First-principles data

Calculations on the reaction [C4H9S]* + Y(MeCp)3 → MeCp* + [C4H9S]Y(MeCp)2 (Y(MeCp)3 = tris(methylcyclopentadienyl)yttrium) at a full inhibitor layer of butanethiol (bound by BuSH + OH* → C4H9S* + H2O; 3.3 per nm²) on amorphous HfO2 with 6.7 OH per nm² (1.19 nm² cell, gas at 10 Pa) with transition-state theory on HSE06-D3(BJ)//r2SCAN+rVV10 (remark: not checked against measurements; crowded by its periodic images; from a constrained structure, not a true saddle; in the adsorbed product the ligand only bridges to the surface; one patch of a glass that a learned potential made; with estimated vibrations) yield a log10 of the net rate per site in s⁻¹, ignoring competing reactions (150 °C) of -8.4, a log10 of the net rate per site in s⁻¹, ignoring competing reactions (250 °C) of -7.2 and a log10 of the net rate per site in s⁻¹, ignoring competing reactions (350 °C) of -6.6.
Calculations on the reaction Ru(EtCp)2 → C14H17Ru* + H* (by C-H scission; Ru(EtCp)2 = bis(ethylcyclopentadienyl)ruthenium) at a full inhibitor layer of 1-octanethiol (bound by OctSH → C8H17S* + ½ H2; 5.7 per nm²), less one molecule per cell, on bare Ru(0001) slab (surface cell area 1.57 nm²) with optB88-vdW//r2SCAN+rVV10 (remark: not checked against measurements; the reference layer relaxed to a lower form) yield a reaction energy (from the separated reactants to the adsorbed products) of 0.63 eV.
Calculations on the reaction HfCp(NMe2)3 → Hf(C5H5)(NMe2)2* + NMe2* (opening one of the surface's Si-O bonds; HfCp(NMe2)3 = (cyclopentadienyl)tris(dimethylamido)hafnium) on low-cristobalite SiO2(101) carrying 4.9 Si-H moieties per nm² (surface cell area 1.63 nm²) with HSE06-D3(BJ)//r2SCAN+rVV10 (remark: not checked against measurements) yield a reaction energy (from the separated reactants to the adsorbed products) of -0.13 eV.
With transition-state theory on optB88-vdW//r2SCAN+rVV10, we obtain for the reaction [C6H6N]* + HfCl4 → Cl* + [C6H6N]HfCl3* at a full inhibitor layer of aniline (bound by aniline → C6H6N* + ½ H2; 3.5 per nm²), less one molecule per cell, on W(110) with a (2×1) array of threefold-coordinated O adatoms at a coverage of 0.5 ML (1.70 nm² slab cell, gas phase at 10 Pa) (remark: not checked against measurements; from a constrained structure, not a true saddle; other bonds change too; with estimated vibrations) a log10 of the reverse rate constant in s⁻¹ (250 °C) of 2.4.
Calculations on the reaction [C6H5O]* + MoCl5 → Cl* + [C6H5O]MoCl4 at a full inhibitor layer of phenol (bound by phenol → C6H5O* + H*; 1.7 per nm²) on amorphous Si3N4 surface with 4.3 NH2 nm⁻² and 4.3 NH nm⁻² (1.16 nm² slab cell, gas phase at 10 Pa) with transition-state theory on optB88-vdW//r2SCAN+rVV10 (remark: not checked against measurements; from a constrained structure, not a true saddle; its edge-sharing tetrahedra may be unusually reactive; one patch of a glass that a learned potential made; the slab has a lower form; with estimated vibrations) yield a log10 of the rate constant of the reaction from the adsorbed state in s⁻¹ (400 °C) of -1.9.
With transition-state theory on optB88-vdW//r2SCAN+rVV10, we obtain for the reaction Ta(NtBu)(NMe2)3 → Ta(NtBu)(NMe2)2* + NMe2* (Ta(NtBu)(NMe2)3 = (tert-butylimido)tris(dimethylamido)tantalum) on bare Cu(111) slab (1.48 nm² slab cell, gas phase at 10 Pa) (remark: r2SCAN+rVV10 missed its lab check on sticking probabilities; the product can fall back, so it assumes a further step that takes 1 s) a log10 of the net rate per site in s⁻¹, ignoring competing reactions (150 °C) of 1.6, a log10 of the net rate per site in s⁻¹, ignoring competing reactions (250 °C) of -1.7, a log10 of the net rate per site in s⁻¹, ignoring competing reactions (350 °C) of -3.9 and a log10 of the net rate per site in s⁻¹, ignoring competing reactions (450 °C) of -5.6.
With RPBE//r2SCAN+rVV10, we obtain for an inhibitor layer of CF3C2H4SH (bound by CF3C2H4SH → C3H4SF3* + ½ H2) on bare (100) face of TiN (surface cell area 1.78 nm²) (remark: r2SCAN+rVV10 missed its lab check on layers' densities and losses) a reaction energy per added molecule (from 0 to 0.6 per nm²) of -0.34 eV.
With optB88-vdW//r2SCAN+rVV10, we obtain for the reaction HfCl4 → HfCl3* + Cl* at a full inhibitor layer of butanethiol (bound by BuSH → C4H9S* + H*; 3.6 per nm²), less one molecule per cell, on unpassivated (111)-oriented CoSi2 with a terminal Si-Co-Si trilayer (surface cell area 1.10 nm²) (remark: not checked against measurements; the top may be a constrained point on the way into the layer) a transition-state energy (relative to the separated reactants) of -0.45 eV and a shift of the transition-state energy by the inhibitor (inhibited less uninhibited surface, each at its best site) of 0.37 eV.
With transition-state theory on ωB97M-V//r2SCAN+rVV10, we obtain for the reaction O-H* + Ru(acac)2(CO)2 → O-Ru(acac)(CO)2* + Hacac (Ru(acac)2(CO)2 = bis(acetylacetonato)dicarbonylruthenium) on amorphous Al2O3 surface bearing 7.2 OH groups per nm² (2.22 nm² slab cell, gas phase at 10 Pa) (remark: not checked against measurements; one patch of a glass that a learned potential made; the slab has a lower form) a Arrhenius activation energy of desorption of the gaseous product (250 °C) of 1.52 eV and a log10 of the rate constant of desorption of the gaseous product in s⁻¹ (250 °C) of 4.3.
With r2SCAN+rVV10, we obtain for the reaction O-H* + HfCl4 → O-HfCl3* + HCl at a full inhibitor layer of 3-hexyne (bound by hexyne + H* → C6H11*; 2.7 per nm²), less one molecule per cell, on model native oxide of W: a-WO3, 4.1 OH nm⁻² (surface cell area 1.46 nm²) (remark: not checked against measurements; one patch of a glass that a learned potential made) a transition-state energy (relative to the separated reactants) of -0.39 eV, an activation barrier (from the adsorbed state) of 0.64 eV, a shift of the transition-state energy by the inhibitor (inhibited less uninhibited surface, each at its best site) of 0.44 eV and a reaction energy (from the separated reactants to the separated products) of -0.01 eV.
Calculations on the reaction NiCp2 → NiC10H10* (in which the surface's Si-Si bond parts; NiCp2 = bis(cyclopentadienyl)nickel) on 2×1-reconstructed Si(100) with both atoms of each dimer terminated by one H apiece (surface cell area 1.18 nm²) with optB88-vdW//r2SCAN+rVV10 (remark: not checked against measurements) yield a reaction energy (from the separated reactants to the adsorbed products) of -1.18 eV.
Calculations on butanethiol adsorbed on bare (110) face of NiAl (0.92 nm² slab cell, gas phase at 10 Pa) with transition-state theory on r2SCAN+rVV10 (remark: not checked against measurements) yield a log10 of the equilibrium fractional coverage by the intact molecule, ignoring reactions (250 °C) of -4.9.
Calculations on the reaction [C8H18O3P]* + Mo(CO)6 → [C8H18O3P]Mo(CO)5* + CO at a full inhibitor layer of octylphosphonic acid (bound by OctPO3H2 → PC8H18O3* + ½ H2; 5.9 per nm²) on bare Mo(110) slab (surface cell area 1.54 nm²) with rev-vdW-DF2//r2SCAN+rVV10 (remark: not checked against measurements; from a constrained structure, not a true saddle) yield a transition-state energy (relative to the separated reactants) of 11.95 eV and an activation barrier (from the adsorbed state) of 12.25 eV.
With r2SCAN+rVV10, we obtain for the reaction Ru(tmm)(CO)3 → Ru(tmm)(CO)2* + CO* (Ru(tmm)(CO)3 = tricarbonyl(trimethylenemethane)ruthenium) at a full inhibitor layer of 3-hexyne (bound by hexyne → C6H9* + ½ H2; 3.0 per nm²) on bare Pt(111) (1.67 nm² cell) (remark: not checked against measurements; a higher saddle may lie on the way; a surface atom is drawn up, over an unknown barrier; an unconfirmed saddle; the inhibitors move aside, over an unknown barrier) a transition-state energy (relative to the separated reactants) of 2.11 eV, an activation barrier (from the adsorbed state) of 2.76 eV and a shift of the transition-state energy by the inhibitor (inhibited less uninhibited surface, each at its best site) of 5.81 eV.
With optB88-vdW//r2SCAN+rVV10, we obtain for the reaction HfCp(NMe2)3 → Hf(C5H5)(NMe2)2* + NMe2* (with further changes of bonds; HfCp(NMe2)3 = (cyclopentadienyl)tris(dimethylamido)hafnium) on amorphous InGaZnO4 with 6.9 OH per nm² (1.16 nm² cell) (remark: r2SCAN+rVV10 missed its lab check on barriers; a lower path may exist; crowded by its periodic images; one patch of a glass that a learned potential made; the slab has a lower form) an activation barrier (from the adsorbed state) of 1.11 eV and a transition-state energy (relative to the separated reactants) of -1.46 eV.
With transition-state theory on optB88-vdW//r2SCAN+rVV10, we obtain for tetrakis(dimethylamido)hafnium adsorbed on a full inhibitor layer of acetylacetone (enol) (bound by Hacac + OH* → C5H7O2* + H2O; 2.5 per nm²) on model Ru native oxide: disordered RuO2 overlayer on Ru(0001), 3.8 OH per nm² (1.57 nm² slab cell, gas phase at 10 Pa) (remark: not checked against measurements; its electronic state is in doubt; one patch of a glass that a learned potential made; with estimated vibrations) a log10 of the equilibrium fractional coverage by the intact molecule, ignoring reactions (250 °C) of -2.7.